Calculated properties

crystal, space group, system, functional, Ti-N bond length (most elongated bond of this type) under a shear strain of 0% [Å], Ti-N bond length (most elongated bond of this type) under a shear strain of 1.4% [Å], Ti-N bond length (most elongated bond of this type) under a shear strain of 3.5% [Å], Ti-N bond length (most elongated bond of this type) under a shear strain of 7% [Å], Ti-N bond length (most elongated bond of this type) under a shear strain of 10.5% [Å]
titanium mononitride (TiN), "Fm-3m, No. 225", "relaxed (110)[1-10] shear, constant hydrostatic P = 8 GPa, stress and strain measured from the pressurized state", DFT-r2SCAN, 2.098, 2.113, 2.137, 2.181, 2.229